We ran transition-state theory on optB88-vdW//r2SCAN+rVV10 (no better than guessing on published processes) on the initial uptake of tricarbonyl(1,3-cyclohexadiene)ruthenium after the inhibitor bis(dimethylamino)dimethylsilane (100 Pa; a layer with a one-molecule gap in each cell wherever it stays, which leaves SiOCH with none) on pristine Cu(111) against a methylated amorphous SiO2 model of SiOCH bearing 2.8 Si-CH3 and 1.4 OH groups per nm² (precursor pressure at the surface 10 Pa) (remark: r2SCAN+rVV10 missed its lab check on sticking probabilities; first steps on ideal surfaces, not a film's selectivity; one patch of a glass that a learned potential made; the limits are for a further step that takes 1 s or no time; the slab may have a lower form; this approach missed its lab check on selectivity) and found that its lower bound on the uptake rate on Cu(111) relative to that on SiOCH at 150 °C, as log10 is 9.5, its lower bound on the uptake rate on Cu(111) relative to that on SiOCH at 250 °C, as log10 is 5.8, its lower bound on the uptake rate on Cu(111) relative to that on SiOCH at 350 °C, as log10 is 3.2, its upper bound of log_10(r_Cu(111)/r_SiOCH), r = uptake rate, at 150 °C is 13.3, its upper bound of log_10(r_Cu(111)/r_SiOCH), r = uptake rate, at 250 °C is 12.6 and its upper bound of log_10(r_Cu(111)/r_SiOCH), r = uptake rate, at 350 °C is 11.4.